We ran LDA on ordered Rb0.5K0.5ZnP in P-3m1 and found that its theoretical minimum direct band gap is 0.694 eV.

We ran vdW-DF-C09 on ordered Mg0.2Hg0.4Zn0.4Se in I-4m2 and found that its theoretical minimum direct band gap is 0.349 eV.

We ran vdW-DF2 on Hg1 K2 Se4 Si1 in I-42m (uniaxial [001] strain of +2.4%) and found that its theoretical minimum direct band gap is 1.239 eV.

We ran MS0 on Mg2 Pb2 S5 Sn1 in R3m (uniaxial [0001] strain of -2.4%) and found that its theoretical minimum direct band gap is 0.961 eV.